CaHBr (001) (P4/nmm) on top of SnO₂ (100) (P4₂/mnm) / r²SCAN+rVV10 with HSE06 band edges / valence offset (film less substrate): 1.54 eV / conduction offset (film less substrate): 3.84 eV
ZnSe (110) (F4̄3m) on top of VFeSb (110) (F4̄3m) / r²SCAN+rVV10 with HSE06 band edges / valence offset (film less substrate): -1.41 eV / conduction offset (film less substrate): -0.509 eV
BaMg₂P₂ (0001) (P3̄m1) on top of GaSe (0001) (P6₃/mmc) / r²SCAN+rVV10 with HSE06 band edges / valence offset (film less substrate): 1.14 eV / conduction offset (film less substrate): 1.10 eV
LiH (100) (Fm3̄m) on top of NdS₂ (100) (P2₁/c) / r²SCAN+rVV10 with HSE06 band edges (remark: 4f levels left out) / valence offset (film less substrate): 0.443 eV / conduction offset (film less substrate): 3.39 eV
TiNiSn (110) (F4̄3m) on top of CuGaS₂ (110) (I4̄2d) / r²SCAN+rVV10 with HSE06 band edges / valence offset (film less substrate): 0.489 eV / conduction offset (film less substrate): -1.10 eV
LaBO₃ (101) (Pnma) on top of MgTi₂O₅ (110) (Cmcm) / r²SCAN+rVV10 with HSE06 band edges / valence offset (film less substrate): 0.683 eV / conduction offset (film less substrate): 2.97 eV
InN (101̄0) (P6₃mc) on top of La₄Ti₃O₁₂ (101̄4) (R3̄) / r²SCAN+rVV10 with HSE06 band edges / valence offset (film less substrate): 1.67 eV / conduction offset (film less substrate): -2.14 eV
PbS (100) (Fm3̄m) on top of CaCl₂ (010) (Pnnm) / r²SCAN+rVV10 with HSE06 band edges / valence offset (film less substrate): 2.93 eV / conduction offset (film less substrate): -3.67 eV
GaAs (111)B (F4̄3m) on top of CaIn₂P₂ (0001) (P6₃/mmc), fit 2 / r²SCAN+rVV10 with HSE06 band edges / valence offset (film less substrate): -0.301 eV / conduction offset (film less substrate): -0.137 eV
CsBr (100) (Pm3̄m) on top of Ge (100) (Fd3̄m) / r²SCAN+rVV10 with HSE06 band edges / valence offset (film less substrate): -3.55 eV / conduction offset (film less substrate): 1.35 eV
InP (100) (F4̄3m) on top of SrO (100) (Fm3̄m) / r²SCAN+rVV10 with HSE06 band edges / valence offset (film less substrate): 2.06 eV / conduction offset (film less substrate): -1.34 eV
Fd-3m Si(100) on I-42d AgInTe2(110), fit 2 / r²SCAN+rVV10 with HSE06 band edges / valence offset (film less substrate): 0.189 eV / conduction offset (film less substrate): 0.507 eV